Simulation summary

the filling of voids (a learned potential's choice of filling) run on calcium iron niobium oxide (Ca2FeNbO6) [#146], element: Li finished: lithium atoms accommodated per host formula unit = 1